- Mo4SeTe7 in P3m1, -1.2% biaxial strain in the (0001) plane: r2SCAN+rVV10 lattice parameter a 3.473 angstrom, c lattice constant 28.31 angstrom, ρ_calc 7.612 g/cm^3, mean nearest-neighbour distance 2.686 angstrom, shortest Te nearest-neighbour distance 2.710 angstrom, maximum first-shell bond length around tellurium 2.719 angstrom